Computed values

hydrogen-terminated germanium (110) with one Ge-H bond per top-layer atom, etch step (*Ge)(*GeH)2GeH + H2O(g) + H2O(g) → (*Ge)(*GeH)2Ge(OH) + H2(g) + H2O(g) (H2O replacing H, with a second H2O as the proton's relay), supercell cross-section 1.36 nm² by r²SCAN+rVV10 (remark: this method missed its lab check on barriers) -> E(TS) − E(adsorbed reactants) 1.61 eV, ETS (relative to separated reactants) 1.08 eV, activation energy of the reverse reaction starting from the adsorbed products 1.55 eV
InGaZnO4 quenched into the amorphous state at 3 K ps⁻¹, O atom (bonded to 2 In and 1 Zn; 3.53 Å from the defect) at an O vacancy (charge 0; the missing O was bonded to 1 In, 1 Ga and 2 Zn; nearest metals Zn at 1.7 Å, Ga at 1.8 Å, Zn at 2.3 Å, In at 2.4 Å and Zn at 2.9 Å) by DFT-r2SCAN (remark: not checked against measurements; a learned potential made the glass; with the core hole its sign may differ) -> initial-state contribution to the O 1s binding energy shift from the average over O atoms in the defect-free film -0.52 eV, initial-state oxygen 1s core-electron binding energy minus that of the same atom without the defect -0.09 eV
(0001) face of titanium with one iodine atom incorporated substitutionally in its first atomic layer, optimized geometry has I off its nominal site by r²SCAN+rVV10 on rescaled rev-vdW-DF2 geometries (remark: the same calculation in rev-vdW-DF2 missed its lab check on pure metals; magnetic, but relaxed without spin; metastable, as a structure with a displaced host atom lies lower; reference state: magnetic, but relaxed without spin) -> segregation energy relative to the equivalent site 4.5 Å below the surface (negative if this site is favored) -2.87 eV
Y2Si2O7 with an amorphous structure, reaction Y-O + H2O → Y-OH + H-O of one molecule with one Y-O bond, at one representative 2.19 Å Y–O bond, attacked Y coordinated by 7 O, leaving O by 1 Si and 2 Y at 108° and 141° to that bond by r²SCAN on r²SCAN+rVV10 geometries (remark: not checked against measurements; a learned potential made the glass; other bonds change too; the search is unsure in glasses with a metal) -> relative energy ΔE of the reactant complex (free gas + empty glass = 0) 0.53 eV
gaseous AlHBr2⁺, doublet, cation of: dibromohydridoaluminium by ωB97X-D3(BJ) -> d(Al–H) 1.542 Å, center–ligand internuclear distance R(Al–Br) 2.280 Å, bromine–aluminum–bromine angle 80 deg, angle Br-Al-H 140 deg
bixbyite In2O3 (Ia-3), Rh on In's site, in its lowest form at each charge by DD-r²SCAN (remark: not checked against measurements) -> trap level Et − Ev (2+/+) 0.77 eV, linear pressure coefficient of ε(+2/+1) − E_VBM -15 meV/GPa, pressure coefficient of the (+2/+1) transition level relative to the conduction band, as depth below the CBM 51 meV/GPa
an O vacancy with added N near the interface of amorphous HfO2 on amorphous InGa3Zn2O8, 2.5 Å into the amorphous InGa3Zn2O8 from interface 1 by DFT-HSE06 (remark: one site in one model; a metastable level; the glass itself may hold the carrier; includes a wider rearrangement of the stack; this method missed its lab check) -> thermodynamic charge-state transition energy (+3/+2) measured from the valence band top of amorphous InGa3Zn2O8 2.48 eV, thermodynamic charge-state transition energy (+2/+1) measured from the valence band top of amorphous InGa3Zn2O8 2.06 eV
rutile-phase TiO2 containing 2 La in place of Ti and 1 vacant O site per 8 formula units, lowest-energy config. found, film: (001), biaxial strain: +2%, SG P1, axes: ideal rutile with a ≤ b by DFT-PBEsol (remark: the same calculation in r2SCAN+rVV10 missed its lab check; the rutile cell is partly reconstructed; the cell is polar, so this may be a frozen ferroelectric's response; r2SCAN+rVV10 missed a lab check of how strain shifts anatase's soft mode; undoped rutile TiO2 comes out much too soft) -> soft-mode frequency along the a axis 172 cm⁻¹, soft-mode wavenumber along b 196 cm⁻¹, ω_soft (E ∥ c) 196 cm⁻¹, soft-mode share of the a-axis lattice permittivity 0.10, soft-mode fraction of the ionic dielectric tensor component ε_ion,bb 0.10, fraction of the c-axis ionic permittivity due to the soft mode 0.11
tetragonal MgF2 (#136), cleavage fracture on (101) planes, structure type: rutile, bulk interlayer distance at the cut: 1.00 Å, termination: F on each side by DFT-r2SCAN -> traction at a rigid opening displacement of 0.15 Å 12.5 GPa, traction at a rigid opening displacement of 0.3 Å 17.2 GPa, traction at a rigid opening displacement of 0.41 Å 17.9 GPa, traction at a rigid opening displacement of 0.45 Å 17.8 GPa, traction at a rigid opening displacement of 0.6 Å 16.5 GPa, traction at a rigid opening displacement of 0.8 Å 13.7 GPa
orthorhombic NiSi (#62), free-standing (100) slab, 0.77 nm thick,, atomic layers: 12, termination: Si on Ni (both surfaces), as-cut outer layer spacing: 0.87 Å, adsorbate: Cl (ordered, top surface), coverage: 5.4 atoms/nm² by DFT-r2SCAN (remark: this method missed its lab check on elements' work functions) -> electron work function W, mean of the top and bottom sides 4.80 eV
gas-phase reaction Cr(CO)5(py) → Cr(CO)4(py) + CO, py: pyridine by a collision-limit estimate on ωB97M(2)//PBE0-D3(BJ) (remark: not checked against measurements) -> upper-bound log10 k(p→∞) at 200 °C, with k in s⁻¹ 1.3, upper-bound log10 k(p→∞) at 300 °C, with k in s⁻¹ 4.4, upper-bound log10 k(p→∞) at 400 °C, with k in s⁻¹ 6.5
substitutional Mo on the Nb site in amorphous NbN, arithmetic mean over sites by PBEsol on r²SCAN geometries (remark: not checked against measurements; a learned potential made the glass; sites were chosen for an easy hop of the host's atom) -> E_bind to an adjacent Nb vacancy (> 0 for attraction) -0.13 eV
Si vacancy close to the interface of a Si0.5Ge0.5 epilayer pseudomorphically strained to Si(001), 4.9 Å from interface 1 on the Si0.5Ge0.5 side, at a site with 2 Ge and 2 Si nearest neighbours by TASK (remark: one site in one model; the same calculation in HSE06 missed its lab check) -> defect effective U parameter centered on charge state -1 0.28 eV
the gas-phase reaction MoBr4 → MoBr3 + Br by r²SCAN-D4//PBE0-D3(BJ) -> bond dissociation energy at 298 K (as an enthalpy) 301.0 kJ mol⁻¹
clean TiN(100), reaction [C4H7O]* + Ru(PhEt)(Et-chd) → [C4H7O]Ru(PhEt)* + Et-chd (Ru(PhEt)(Et-chd) = (1-ethyl-1,4-cyclohexadiene)(ethylbenzene)ruthenium) at a full inhibitor layer of butanal (bound by butanal → C4H7O* + ½ H2; 5.6 per nm²), simulation cell cross-section 1.78 nm² by r²SCAN+rVV10 (remark: not checked against measurements; from a constrained structure, not a true saddle; its electronic state is in doubt) -> ETS − EIS, with the adsorbed state as initial state (IS) 5.08 eV
cubic Ni3Al (#221) by DFT-r2SCAN (remark: run without spin, though r2SCAN would give the crystal moments) -> lattice parameter a 3.523 Å; vs lab value: a = 3.56 Å